DFT results

SrCu2AsSb in P4/nmm, (100) surface, 4.4 Å film | HSE | calculated bandgap energy: 0.00 eV